Task: estimate the HISS result for interstitial H near the a-La2O3/a-HfO2 interface (0.7 Å into the amorphous La2O3 from interface 1, bonded to 1 O at charge +1, bonded to 1 Hf + 2 La at charge -1) (remark: one site in one model; a metastable level in HSE06; not converged with the cell's size; the same calculation in HSE06 missed its lab check).
Answer: (0/-1) charge transition level above the VBM of amorphous La2O3 1.44 eV

Q: What does HSE give for substitutional C on the O site in ferroelectric orthorhombic HfO2 (on the O site with 3 Hf neighbours at a mean 2.10 Å, net spin 1 μB at charge +1 and 0 μB at charge 0, in a metastable form at charge +1) (remark: such values missed their lab check)?
A: The lattice relaxation energy in charge state +1, starting from the relaxed structure of charge state 0 is 1.17 eV, the SHR in charge state +1, from the geometry of charge state 0 is 35, the effective phonon energy at charge +1, +1/0 configuration coordinate is 28 meV, the lattice relaxation energy in charge state 0, starting from the relaxed structure of charge state +1 is 1.11 eV, the SHR in charge state 0, from the geometry of charge state +1 is 34 and the effective phonon energy at charge 0, +1/0 configuration coordinate is 27 meV.

Task: estimate the PBEsol ΔSCF on r2SCAN+rVV10 geometries result for a Si atom (in a molecule with no bond to the surface; bonded to H and 3 N) of intact adsorbed SiH(NMe2)3 on (101) face of alpha-cristobalite SiO2 with 2.4 O-bound trimethylsilyl groups and 2.4 OH groups per square nanometre (coverage 0.61 per nm²) (remark: not checked against measurements; one of several forms of this termination).
Answer: ΔBE(Si 2p3/2) relative to Si bonded to H and 3 N in gas-phase SiH(NMe2)3 -0.35 eV

Task: estimate the transition-state theory on PBEsol with r2SCAN+rVV10's prefactor result for a single Zr adatom on Au(100) (remark: the same calculation in r2SCAN+rVV10 missed its lab check on barriers; the adatom is metastable, as it's lower once it enters or rearranges the surface; the prefactor is assumed, and may be tenfold off).
Answer: single-path rate of place exchange between adatom and surface atom at 25 °C 1.4e+11 s⁻¹

Task: estimate the r2SCAN ΔSCF result for Ge on Zr's site next to Y on Zr's site in monoclinic ZrO2 (space group P21/c) (charge -1, atom: Y with 7 O at 2.17 to 2.40 Å, part of the defect) (remark: such values missed their lab check, which had only other elements).
Answer: Y 3d binding energy minus that of yttrium substituting for zirconium in charge state -1 0.30 eV, initial-state Y 3d binding-energy shift with respect to the Y_Zr defect with charge -1 0.31 eV and final-state contribution to the Y 3d core-level shift relative to Y on the Zr site in charge state -1 -0.01 eV

Q: What does r2SCAN on HSE06 geometries give for N on O's site next to a vacancy of In in InGaZnO4 (space group P2/m) (Ga and Zn ordered in rows, charge -1, spin 1/2, on the In site with 6 O at a mean 2.19 Å and the O site with 1 Ga and 3 In at a mean 2.15 Å, about C1 symmetry, nucleus: O with 1 N at 1.35 Å, 1 Zn at 2.10 Å and 1 In at 2.31 Å, part of the defect, 1.35 Å from the atom with the most spin) (remark: this charge is never the stable one)?
A: The ¹⁷O quadrupole coupling constant is -11.5 MHz and the Voronoi atomic spin population ρ is 0.253 electrons.

Q: What does HSE give for a regular Si-Si bond with added NH near the interface of SiO2 on Si(001) (0.2 Å into the amorphous SiO2 from interface 2) (remark: one site in one model)?
A: The total spin magnetic moment (q = 0) is 0.00 μB.

Q: What does ωB97M-V/C-PCM//B3LYP-D4 give for Al–O bond scission in AlF2(H2O)-OAl(OH)2(H2O), a molecular model of Al2O3, via acidic hydrolysis with H3O⁺ in water (3 further explicit waters, etchant at 1 mol/L, hydrolysis) (remark: this method missed its lab check; the change with temperature is unreliable; the metal has fewer neighbors than in many solids, so may react far more easily than its film; the metal may hold too few waters; ωB97M-V's barriers on metals are below measured ones; forms with a further bridge, which can be much lower, were left out)?
A: The base-10 logarithm of the per-bond Eyring rate in s⁻¹ at 80 °C and an etchant concentration of 1 mol L⁻¹ is 6.8 and the base-10 logarithm of the per-bond Eyring rate in s⁻¹ at 160 °C and an etchant concentration of 1 mol L⁻¹ is 8.0.

Task: estimate the HSE06 on r2SCAN geometries result for an O atom (bonded to 3 In and 1 Ga; 3.23 Å from the defect) at interstitial H (charge +1; as a hydroxyl; nearest metals In at 2.5 Å, In at 2.6 Å, Ga at 2.6 Å, In at 3.0 Å and In at 3.3 Å) in amorphous In-Ga mixed oxide with a molar In-to-Ga ratio of 2:1 (remark: such values missed their lab check; a learned potential made the glass).
Answer: nuclear quadrupole coupling constant C_Q of ¹⁷O 2.08 MHz

Task: estimate the r2SCAN+rVV10 result for a Si adatom on Ag(110).
Answer: ΔEex (exchange with a surface atom) 0.133 eV

Q: What does DD-PBE0 on HSE06 geometries give for Ga on Al's site next to Y on Al's site in alpha-Al2O3 (space group R-3c) (charge -1, spin 1/2, about C1 symmetry, nucleus: Ga with 4 O at 1.88 to 2.23 Å, part of the defect and with the most spin) (remark: this charge is never the stable one; the sign means little, as η is near 1)?
A: The nuclear quadrupole coupling constant (NQCC) of gallium-69 is 30.0 MHz.

Q: What does rev-vdW-DF2 give for an ordered monolayer of the phosphonic acid C12H27O3P (R-PO(OH)2 → RPO3H* + H*, R = dodecyl, H* on a surface anion) on pristine MgO(100) (3.25 molecules per nm², 2 per cell) (remark: this kind of calculation missed its lab check; such changes were mostly too negative)?
A: The work function shift ΔΦ on coating (vacuum-level step, excluding band bending) is 1.05 eV.

Q: What does r²SCAN give for an In atom (with a share of the trapped electrons; neighbours O at 2.16, 2.17, 2.28 and 2.33 Å; nearest metal In at 2.86 Å; 1.6 Å from the defect) at an O vacancy with one H 2.8 Å away (charge -1; as H on metal; the missing O was bonded to 3 In; the metals nearest to the vacant site are In at 1.6 Å, In at 1.8 Å, In at 2.3 Å, In at 3.2 Å and Ga at 3.6 Å) in amorphous In-Ga-Zn oxide (In:Ga:Zn = 3:1:1) (remark: not checked against measurements; a learned potential made the glass; it may ionize in a larger cell; metals trap two of the electrons, and in HSE06 such forms are almost never as stable as charge +1; without the cell's charged background, about 0.2 eV higher per unit of positive charge; with the core hole its sign may differ)?
A: The initial-state contribution to the In 1s binding energy shift from the average over In atoms in the defect-free film is 0.36 eV and the In 1s binding energy shift in the initial-state approximation, relative to the same atom without the defect is 0.77 eV.

Task: estimate the r²SCAN result for an O atom (bonded to 1 In and 3 Zn; 3.12 Å from the defect) at an O vacancy holding one H (charge +1; as H on metal; the missing O was bonded to 5 Zn; nearest metals Zn at 1.9 Å, Zn at 2.0 Å, Zn at 2.1 Å, Zn at 2.4 Å and Zn at 2.5 Å) in amorphous In-Zn mixed oxide with a molar In-to-Zn ratio of 1:2 (remark: not checked against measurements; a learned potential made the glass; without the cell's charged background, about 0.2 eV higher per unit of positive charge; with the core hole its sign may differ).
Answer: initial-state contribution to the O 1s binding energy shift from the average over O atoms in the defect-free film 0.36 eV and O 1s binding energy shift in the initial-state approximation, relative to the same atom without the defect 0.07 eV

Task: estimate the rev-vdW-DF2 result for the reaction Ir(cod)(Cp)* → Ir(cod)* + (Cp)* on Ir(111) precovered with 7.4 O per nm² (1.61 nm² cell, cod: 1,5-cyclooctadiene) (remark: this method missed its lab check on clean surfaces' barriers; DFT didn't follow the whole path; the clean surface's value is doubtful; it binds differently on the clean surface).
Answer: difference in gas-referenced transition-state energy between the covered and clean surfaces (covered − clean) 0.42 eV

Task: estimate the r2SCAN molecular dynamics result for one impact of a neutral 50 eV Ar atom on (100) surface of silicon, initially bare with p(2×2) buckled dimers, after addition of 13.5 fluorine atoms per square nanometer (incident at 30° from the normal, on a line that passes 1.53 Å from F 1.0 Å above the top and 1.74 Å from F 0.9 Å above the top, slab at 0 K) (remark: not checked against measurements; a longer run might end differently; one trajectory, not a mean).
Answer: broken-bond count in the slab among the atoms that remain, after relaxation 7 and number of new bonds in the slab between the atoms that remain, after relaxing 7